When RuRh3In4 [Im-3m] is calculated with phonons alone in PBEsol, at 300 K, the electron mean free path at room temperature is 65.6 nm. When ζ-V4C3 is calculated with phonons alone in PBEsol, at 300 K, the electron mean free path at room temperature is 5.7 nm.